First-principles data

With ωB97M-V//ωB97X-D3(BJ), we obtain for the gas-phase dissociation GeCl2(py)⁻ → GeCl(py) + Cl⁻ (py: pyridine) (remark: not checked against measurements) an energy of dissociation at 0 K of 1.59 eV.
With ωB97M-V//ωB97X-D3(BJ), we obtain for the gas-phase dissociation GeMe3(NEtMe)⁺ → GeMe3 + NEtMe⁺ (rearranged) (remark: not checked against measurements) an energy of dissociation at 0 K of 1.25 eV.